First-principles data

The (110) surface of PtCu4 in I4/mmm (5.8 Å film) was studied in SevenNet-l3i5 (machine-learned potential), where its surface formation energy equals 1.6 J/m2.